Computed values

Q: What does HISS give for HfTi₂N₂ (space group Immm, orthorhombic)?
A: The theoretical electronic band gap is 0.00 eV.

Task: estimate the GW (G₀W₀@r2SCAN) result for CsSnH (space group Ama2, orthorhombic) (under +1.5% shear between [010] and [100]).
Answer: theoretical minimum direct band gap 1.566 eV